Calculated properties

DFT (r2SCAN) gives the (111) surface of B2 HfRu in Pm-3m (ending in Ru over Hf and, on the other side, ending in Hf over Ru) a mean surface excess energy per unit area of 2.89 J/m² and an azimuthally averaged mean surface stress (tensile > 0) of 2.6 N/m.

DFT (r2SCAN) predicts that the (001) surface of L10 CuAu in P4/mmm (ending in half a plane of Au over Cu) has an outward shift δz of outer Au atoms with respect to mid-slab of -0.29 Å.

DFT (r2SCAN) predicts that Mg on In's site next to Mo on In's site in bixbyite In2O3 in Ia-3 has a binding energy of the complex for Mg_In (q = -1) + Mo_In (q = +3) ⇌ (Mg_In–Mo_In) (q = +2) (positive means attraction) of 1.23 eV and a binding energy of the complex for Mg_In (q = -1) + Mo_In (q = +2) ⇌ (Mg_In–Mo_In) (q = +1) (positive means attraction) of 0.85 eV.

hybrid DFT (HSE06) predicts that tetragonal ordered Ba0.75Sr0.25S (1 1 1) in P4/mmm, tetragonal (top layer a half-occupied layer of BaS, then BaS and SrS, from the bulk band edges) has an E_vac − E_VBM of 5.0 eV.

DFT (r2SCAN) predicts that a Va_Ir (q = 0) center in cubic Ir3Fe in Pm-3m, cubic (Ir-rich) has a ΔEf without atomic relaxation of 1.89 eV and a net magnetic moment change Δμ of 0.4 μB.

r²SCAN+rVV10 predicts that antifluorite sodium telluride (1 1 0) (top layer Na2Te, then Na2Te, from the bulk band edges) has an E_vac − E_VBM of 5.0 eV.

hybrid DFT (HSE06) gives trigonal SnInSe3 in P-31m, trigonal a computed monolayer band gap of 1.62 eV.

DFT (r2SCAN) predicts that a (1 0 0) slab of orthorhombic barium dititanate (BaTi2O5) in Pnma, orthorhombic (top layer Ba, then O and O, from the bulk band edges) has an E_vac − E_VBM of 5.0 eV.

DFT (r2SCAN) predicts that monoclinic HgNd2O4 (1 0 0) in C2/m, monoclinic (top layer O, then O and NdHg) (remark: 4f levels left out) has an azimuthally averaged tensile surface stress of 1.6 N/m.

DFT (r2SCAN) gives rhombohedral ordered Sr0.25Ca0.75Mg2 (10-11) in R3m, rhombohedral (top layer Ca, then 3 Mg, Ca, Mg and Ca) a work function of 3.2 eV.

r²SCAN+U gives triclinic LaNiO4 (0 1 1) in P-1, triclinic (top layer O, then LaNi and, on the other side, top layer O, then O) a mean surface excess energy per unit area of 0.73 J/m² and an azimuthally averaged mean surface stress (tensile > 0) of 0.0 N/m.

r²SCAN with HSE06 band edges gives Bi on Sr's site in Aurivillius-phase SrBi2Ta2O9 in Cmc21 (in the growth that favours it most) (remark: further charges may be stable) a ΔEf(q = +1) with the Fermi energy at the VBM of -2.53 eV.

DFT (r2SCAN) gives a nearest-neighbor Va_Ga–Zn_Ga pair in monoclinic IGZO (InGaZnO4) in P2/m, monoclinic (ordered arrangement of the alloy atoms) (remark: the host may rearrange around Zn_Ga–v_Ga(-1)) a transition level ε(3-/-) measured from the VBM of 0.92 eV.

r²SCAN+U gives a Va_Si (q = 0) center in pyroxmangite (manganese metasilicate) in P-1, triclinic (2i site at (0.24, 0.29, 0.93), Si-rich conditions) (remark: ends as Mn on Si's site beside a vacancy of Mn) a net magnetic moment change Δμ of 2 μB.

DFT (r2SCAN) gives orthorhombic RhLa (0 0 1) in Cmcm, orthorhombic (top layer a half-occupied layer of RhLa, then RhLa) a work function of 3.1 eV.

r²SCAN with HSE06 band edges gives a Mg_Cu center in tetragonal BeCu2SiS4 in I-42m, tetragonal (under the most favorable growth conditions for the defect) a ΔEf(q = +1) with the Fermi energy at the VBM of 0.19 eV and a ΔEf(q = -1) with the Fermi energy at the VBM of 4.71 eV.